DFT (r2SCAN) gives CeMnSi (space group P4/nmm) a B_0 of 62 GPa.